DFT results

formula, symmetry, system, method, remark, result
Ca₃AsBrCl₂, "P4/mmm, #123", -, r²SCAN, -, ρ 2.935 g/cm3; mean nearest-neighbour distance 2.870 Å; lattice parameter a 5.848 Å; lattice constant c 5.723 Å; As-site bond length averaged over the 6 nearest neighbours 2.903 Å
CsMgAgS2, Cmme, -3% biaxial strain in the (010) plane, HISS+SOC, -, calculated lowest direct band-gap energy E_dir 3.514 eV; E_strain 8.351 meV atom⁻¹; average in-plane stress (tensile positive) -1.677 GPa
Mg2NbRh4In, P4/mmm, -, PET-OMat-S (machine-learned potential), -, ΔH_f -0.5 eV/atom
TaNbMn, "Imma, #74", -, HISS, doubtful: the cell isn't fully relaxed, average volume per atom 17 Å^3/atom
ZnBe₄Se₂Te₃, "I-4m2, #119", -, MACE-MPA-0 (machine-learned potential), -, average volume per atom 22 Å^3/atom
V₆N, "P-31m, #162", -, optB88-vdW, -, ΔH_f -0.3 eV/atom
Bi₂O₂Te, "I4/mmm, #139", -, SG4, -, average volume per atom 20 Å^3/atom
BaGa2Te4, Cccm, -, r²SCAN, -, average volume per atom 36 Å^3/atom